DFT results

r2SCAN run on amorphous Ga-Zn oxide (Ga:Zn = 1:1), Zn atom (bonded to 3 O and 2 H; to 4 O without the defect; 1.76 Å from the defect) at an O vacancy holding two H (charge 0; as two H on metals; the missing O was bonded to 2 Ga and 1 Zn; nearest metals Ga at 1.8 Å, Zn at 2.0 Å, Zn at 3.0 Å, Zn at 3.1 Å and Ga at 3.2 Å) (remark: such values missed their lab check; a learned potential made the glass; includes a lasting rearrangement of the glass) finished: quadrupole coupling C_Q of ⁶⁷Zn = 33.3 MHz, field-gradient asymmetry η = 0.40
LAK on r²SCAN geometries run on amorphous Ga-Zn mixed oxide with a molar Ga-to-Zn ratio of 1:5, Zn atom (bonded to 5 O at 1.92 to 2.50 Å), quenched structure 7, no defects (remark: such values missed their lab check; a learned potential made the glass) finished: quadrupole coupling C_Q of ⁶⁷Zn = 22.1 MHz
LAK on r²SCAN geometries run on amorphous In-Zn mixed oxide with a molar In-to-Zn ratio of 1:3, Zn atom (bonded to 4 O; 3.76 Å from the defect) at interstitial H (charge -1; as H on metal; nearest metals Zn at 1.6 Å, Zn at 1.7 Å, Zn at 2.7 Å, In at 2.9 Å and Zn at 3.2 Å) (remark: such values missed their lab check; a learned potential made the glass; usually not the lowest form at this charge; includes a lasting rearrangement of the glass) finished: quadrupole coupling C_Q of ⁶⁷Zn = 7.5 MHz
LAK on r²SCAN geometries run on amorphous In-Zn mixed oxide with a molar In-to-Zn ratio of 1:5, Zn atom (bonded to 5 O; to 4 O without the defect; 2.47 Å from the defect) at interstitial H (charge -1; as a hydroxyl; nearest metals Zn at 2.2 Å, Zn at 2.3 Å, Zn at 2.4 Å, Zn at 2.4 Å and Zn at 2.5 Å) (remark: such values missed their lab check; a learned potential made the glass; metals trap two of the electrons, and in HSE06 such forms are almost never as stable as charge +1; includes a lasting rearrangement of the glass) finished: quadrupole coupling C_Q of ⁶⁷Zn = 18.4 MHz
r2SCAN run on amorphous Ga-Zn mixed oxide with a molar Ga-to-Zn ratio of 2:1, Zn atom (bonded to 4 O; 1.88 Å from the defect) at an O vacancy (charge +2; the missing O was bonded to 2 Ga and 1 Zn; nearest metals Zn at 1.9 Å, Ga at 2.5 Å, Ga at 2.8 Å, Ga at 2.8 Å and Ga at 3.2 Å) (remark: such values missed their lab check; a learned potential made the glass) finished: quadrupole coupling C_Q of ⁶⁷Zn = 8.0 MHz, field-gradient asymmetry η = 0.42
LAK on r²SCAN geometries run on In-Ga-Zn oxide (amorphous, 5:1:6 metal atomic ratio), Zn atom (bonded to 5 O at 2.03 to 2.08 Å) (the lower in coupling of 2 such), quenched structure 5, no defects (remark: such values missed their lab check; a learned potential made the glass) finished: quadrupole coupling C_Q of ⁶⁷Zn = -10.4 MHz
HSE06 on r²SCAN geometries run on amorphous In-Ga-Zn oxide (In:Ga:Zn = 1:3:6), Zn atom (bonded to 5 O; 3.71 Å from the defect) at interstitial H (charge -1; as H on metal; nearest metals In at 1.8 Å, Zn at 1.9 Å, Zn at 2.5 Å, Zn at 3.0 Å and Zn at 3.0 Å) (remark: such values missed their lab check; a learned potential made the glass; usually not the lowest form at this charge) finished: quadrupole coupling C_Q of ⁶⁷Zn = 9.6 MHz
LAK on r²SCAN geometries run on amorphous Ga-Zn mixed oxide with a molar Ga-to-Zn ratio of 1:2, Zn atom (bonded to 4 O and 1 H; to 4 O without the defect; 1.96 Å from the defect) at interstitial H (charge -1; as H on metal; nearest metals Zn at 1.6 Å, Zn at 2.0 Å, Zn at 2.7 Å, Zn at 2.9 Å and Zn at 3.0 Å) (remark: such values missed their lab check; a learned potential made the glass; usually not the lowest form at this charge; includes a lasting rearrangement of the glass) finished: quadrupole coupling C_Q of ⁶⁷Zn = 20.5 MHz
r2SCAN run on amorphous InGaZnO4, Zn atom (neighbours O at 1.92, 1.95 and 2.16 Å; H at 1.58 Å; nearest metal Ga at 2.84 Å; 1.58 Å from the defect) at an O vacancy holding one H (charge -1; as H on metal; the missing O was bonded to 2 Ga and 1 Zn; nearest metals Ga at 1.5 Å, Ga at 1.5 Å, Zn at 2.0 Å, Zn at 3.8 Å and In at 3.8 Å) (remark: such values missed their lab check; a learned potential made the glass; metals trap two of the electrons, and in HSE06 such forms are almost never as stable as charge +1) finished: quadrupole coupling C_Q of ⁶⁷Zn = 35.0 MHz, field-gradient asymmetry η = 0.40
LAK on r²SCAN geometries run on amorphous In-Zn mixed oxide with a molar In-to-Zn ratio of 1:2, Zn atom (bonded to 4 O; 2.50 Å from the defect) at an O vacancy (charge +2; the missing O was bonded to 2 In and 2 Zn; nearest metals In at 2.4 Å, In at 2.4 Å, Zn at 2.5 Å, Zn at 2.5 Å and Zn at 2.8 Å) (remark: such values missed their lab check; a learned potential made the glass; includes a lasting rearrangement of the glass) finished: quadrupole coupling C_Q of ⁶⁷Zn = -34.2 MHz
r2SCAN run on amorphous In-Zn mixed oxide with a molar In-to-Zn ratio of 2:1, Zn atom (bonded to 4 O; 3.97 Å from the defect) at an O vacancy holding one H (charge +1; as H on metal; the missing O was bonded to 3 In; nearest metals In at 2.0 Å, In at 2.3 Å, In at 2.4 Å, In at 3.1 Å and In at 3.2 Å) (remark: such values missed their lab check; a learned potential made the glass; the structure isn't a minimum in HSE06) finished: quadrupole coupling C_Q of ⁶⁷Zn = -12.0 MHz, field-gradient asymmetry η = 0.47
LAK on r²SCAN geometries run on In-Ga-Zn oxide (amorphous, 2:1:3 metal atomic ratio), Zn atom (bonded to 4 O at 1.92 to 1.99 Å), quenched structure 6, no defects (remark: such values missed their lab check; a learned potential made the glass) finished: quadrupole coupling C_Q of ⁶⁷Zn = 11.9 MHz
r2SCAN run on In-Ga-Zn oxide (amorphous, 5:1:3 metal atomic ratio), Zn atom (bonded to 4 O; 2.35 Å from the defect) at interstitial H (charge +1; as a hydroxyl; nearest metals Zn at 2.3 Å, Zn at 2.4 Å, Zn at 2.6 Å, In at 2.8 Å and Zn at 3.0 Å) (remark: such values missed their lab check; a learned potential made the glass; the sign means little, as η is near 1) finished: quadrupole coupling C_Q of ⁶⁷Zn = -21.8 MHz, field-gradient asymmetry η = 0.90
HSE06 on r²SCAN geometries run on In-Ga-Zn oxide (amorphous, 1:1:4 metal atomic ratio), Zn atom (bonded to 4 O; 3.68 Å from the defect) at interstitial H (charge -1; as H on metal; nearest metals Zn at 1.6 Å, Zn at 1.8 Å, Zn at 2.7 Å, Zn at 3.0 Å and Ga at 3.1 Å) (remark: such values missed their lab check; a learned potential made the glass; usually not the lowest form at this charge; the sign means little, as η is near 1) finished: quadrupole coupling C_Q of ⁶⁷Zn = 19.2 MHz
HSE06 on r²SCAN geometries run on In-Ga-Zn oxide (amorphous, 1:1:2 metal atomic ratio), Zn atom (bonded to 4 O; 3.29 Å from the defect) at interstitial H (charge -1; as a hydroxyl; nearest metals Zn at 2.5 Å, Zn at 2.5 Å, Zn at 2.7 Å, Ga at 2.8 Å and In at 3.1 Å) (remark: such values missed their lab check; a learned potential made the glass; it may ionize in a larger cell; metals trap two of the electrons, and in HSE06 such forms are almost never as stable as charge +1; includes a lasting rearrangement of the glass; the sign means little, as η is near 1) finished: quadrupole coupling C_Q of ⁶⁷Zn = -14.3 MHz